Calculated properties

r²SCAN gives an additional O atom in a-Ta39Al14N47 (in one cell, at the most stable site, with nearby atoms Al 1.82, Ta 2.08, Ta 2.15, Ta 2.17 Å away) (remark: a most stable site has a host atom moved to another place, and a lower one may have been missed; a learned potential made the glass) a vibrational frequency of O in the fixed host (lowest of three modes) of 408 cm⁻¹, a vibrational frequency of O in the fixed host (middle of three modes) of 554 cm⁻¹ and a vibrational frequency of O in the fixed host (highest of three modes) of 682 cm⁻¹. rev-vdW-DF2 predicts that subsurface interstitial O under the Si-terminated ZrSi2(021) surface (axes c < a < b, the most weakly bound atom of an adsorbed layer of 9.8 O atoms/nm² (6 per cell), with the others left on the surface, most stable site 2.58 to 5.16 Å deep) has a vibrational frequency of O in the fixed host (lowest of three modes) of 219 cm⁻¹, a vibrational frequency of O in the fixed host (middle of three modes) of 455 cm⁻¹ and a vibrational frequency of O in the fixed host (highest of three modes) of 709 cm⁻¹.